Simulation summary

r2SCAN+U+rVV10 run on monoclinic Ni12O13 (C2/m) finished: magnetic moment = 0.00 μ_B/atom
r2SCAN+rVV10 run on trigonal Bi4TeI (P-3m1) finished: area-weighted mean surface energy from the Wulff construction = 0.30 J/m², dominant facet family's share of the equilibrium crystal shape (ECS) area = 53 %, equilibrium morphology flatness = 2.84, elongation of the equilibrium crystal shape = 1, particle sphericity from the Wulff construction = 0.78, formation energy at a particle size of 5 nm = -0.076 eV per atom
DFT-r2SCAN run on PbSc2O4 (Pnma), (100) surface finished: ionization energy = 4.96 eV
r2SCAN+rVV10 run on tetragonal Cs2MgIr8Al5Ge2 (I4/mmm) finished: volume = 17.9 Å³/atom
DFT-r2SCAN run on orthorhombic HfGe4O10 (Pbcn) finished: magnetic moment = 0.00 μ_B/atom
r2SCAN+rVV10 run on monoclinic GdCuHg6Cd8Te8Se8 (Pm) finished: formation energy per atom = -0.49 eV per atom
DFT-r2SCAN run on monoclinic K7Zn4InSe8 (Pm) finished: ρ = 3.63 g/cm³, energy above the convex hull of competing phases = 34 meV per atom, cohesive energy = 2.85 eV per atom
DFT-r2SCAN run on trigonal Pt3CuSn6 (P-3m1), non-spin-polarized finished: formation energy per atom = -0.24 eV per atom
PBEsol, at the ground state's structure run on pyrochlore LHO finished: estimated E_C − E_5d(Ce³⁺) = 0.58 eV
DFT-PBEsol run on hexagonal Zr9N10 (P6_3/mmc) finished: magnetic moment = 0.00 μ_B/atom
DFT-r2SCAN run on hexagonal Cu3Pa7O19 (P6_3/m) finished: volume = 15.1 Å³/atom
DFT-r2SCAN run on tetragonal Y5Ir4Ge10 (P4/mbm) finished: B_0 = 127 GPa
DFT-r2SCAN run on tetragonal PtBe (P4/mmm) finished: ρ = 14.91 g/cm³, energy above the convex hull of competing phases = -27 meV per atom, cohesive energy = 5.51 eV per atom, density of states at the Fermi level = 0.20 per eV per atom
DFT-r2SCAN run on orthorhombic LaY2CoNiZnSi5S (Pmmn) finished: ρ = 5.35 g/cm³, energy above the convex hull of competing phases = 56 meV per atom, cohesive energy = 5.04 eV per atom, density of states at the Fermi level = 0.25 per eV per atom
DFT-r2SCAN run on NiAs-type magnesium selenide (P6_3/mmc) finished: formation energy per atom = -1.45 eV per atom; vs experimental value: MgSe (NaCl type (B1), Fm-3m): formation enthalpy -272 kJ/mol, or -1.41 eV/atom (298 K)
DFT-r2SCAN run on rhombohedral Sm18Si4As17 (R-3m) finished: volume = 25.4 Å³/atom